| crystal | symmetry | case | theory | remark | result |
|---|---|---|---|---|---|
| Y₂NP | P4/nmm, no. 129 | at a pressure of 2 GPa | r²SCAN | - | density of states within about 0.2 eV of the Fermi level 0.044 states/eV per atom |
| GaZnLa | Imma, no. 74 | - | PET-OMat-S (machine-learned potential) | - | formation energy -0.5 eV per atom |
| Ca₂OF₂ | P3̄m1, no. 164 | - | r²SCAN | - | elastic constant C33 118.9 GPa; elastic constant C44 63.09 GPa; Poisson's ratio (Hill average) 0.295; longitudinal speed of sound in a polycrystal 6.859 km/s; transverse speed of sound in a polycrystal 3.696 km/s; elastic Debye temperature 514.6 K |
| Cu3In2Sb | Amm2 | - | r²SCAN | - | density 7.997 g/cm³; mean distance to the nearest neighbour 2.640 Å; lattice constant a 4.208 Å; lattice constant b 4.200 Å; lattice constant c 12.74 Å; mean distance from the Sb site to its 8 nearest neighbours 2.860 Å |
| Ni₃CuIr₄ | Amm2, no. 38 | - | GGA-PBEsol | - | density of states within about 0.4 eV of the Fermi level 1.290 states/eV per atom; energy relative to the Fmm2 order -0.956 meV/atom |
| CoRh₂W | Cmcm, no. 63 | - | GGA-PBEsol | - | lattice constant a 5.326 Å; lattice constant b 9.246 Å; lattice constant c 4.232 Å; density 14.30 g/cm³; mean distance to the nearest neighbour 2.595 Å |
| Cr₃Ti₃CN₅ | P3m1, no. 156 | - | HSE | - | density of states within about 0.4 eV of the Fermi level 0.147 states/eV per atom; spin polarisation near the Fermi level -13.98 %; largest spin moment on one atom 2.900 μB |
| HgPb2SnS4 | Cmmm | - | r²SCAN | - | lattice constant a 8.185 Å; lattice constant b 11.72 Å; lattice constant c 4.130 Å; density 7.225 g/cm³; mean distance to the nearest neighbour 2.893 Å |
| gamma-TaNO | - | +1.6% biaxial strain parallel to (100), zero out-of-plane strain | r²SCAN | - | energy relative to the unstrained cell 11.14 meV/atom; mean in-plane stress, positive in tension 8.362 GPa |
| HfAlGe | Cmcm | +1.5% biaxial strain in the (001) plane, other dimensions held | GGA-PBEsol | - | density of states within about 0.2 eV of the Fermi level 0.431 states/eV per atom; energy relative to the unstrained cell 5.536 meV/atom; mean in-plane stress, positive in tension 3.486 GPa |
| LaTeSe₂O | P4/nmm, no. 129 | +0.75% equibiaxial strain in (001) | MACE-MPA-0 (machine-learned potential) | - | energy relative to the unstrained cell 1.178 meV/atom; mean in-plane stress, positive in tension 1.035 GPa |
| AsS2 | C2/m | -1% uniaxial strain along [010] | rev-vdW-DF2 | - | hole mass (harmonic mean over directions) 0.431 m_e; energy relative to the unstrained cell 0.557 meV/atom; uniaxial stress, positive in tension -0.758 GPa |
| WCrNi | Imma | -2% biaxial strain in the (010) plane | r²SCAN | - | lattice constant a 4.476 Å; lattice constant b 4.869 Å; lattice constant c 6.690 Å; density 13.42 g/cm³; mean distance to the nearest neighbour 2.426 Å; shortest distance from Cr to its first shell of neighbours 2.238 Å |
| Ga₃Al₅Ru₆ | Pm, no. 6 | - | SevenNet-l3i5 (machine-learned potential) | - | formation energy -0.5 eV per atom |
| In₃Pd₂Y | P6/mmm, no. 191 | - | GGA-PBEsol | without LO-TO splitting | highest zone-center phonon frequency 249 cm⁻¹ |
| lithium aluminum disulfide | I4̄2d, no. 122 | - | HSE | - | volume 20 Å³ per atom |
| Cu₂PtMn | P4/mmm, no. 123 | at a pressure of 10 GPa | GGA-PBEsol | - | density of states within about 0.2 eV of the Fermi level 0.384 states/eV per atom; mean Fermi velocity 4.729 10⁵ m/s; spin polarisation near the Fermi level -25.37 %; largest spin moment on one atom 3.722 μB; orbital moment of the most magnetic element 0.012 μB |
| MgHg₃S₄ | Amm2, no. 38 | [001], [010] shear strain component = +1.2% | HSE12 | - | calculated band gap 1.5 eV |
| CaPb₄Te₅ | R3̄m, no. 166 | - | TM | doubtful: it includes the strain energy of another functional's geometry | formation energy -0.6 eV per atom |
| Ir2Rh4Al3Ga3 | Pmmm | - | HSE | - | formation energy -1.1 eV per atom |
| InZr₂B | R3̄m, no. 166 | - | MACE-MPA-0 (machine-learned potential) | - | bulk modulus 73 GPa |
| ZrTiSe2Te2 | P-3m1 | - | HSE | - | calculated band gap 0.0 eV |
| AlInCaSe₄ | I4̄, no. 82 | +2% biaxial strain parallel to (100), zero out-of-plane strain | r²SCAN | doubtful | hole mass (harmonic mean over directions) 1.364 m_e |
| GeFBr | P2₁/m, no. 11 | fixed SnFBr cell | HSE06+BSE | - | binding energy of the lowest direct exciton 0.621 eV; refractive index at 589 nm with excitons 2.278 |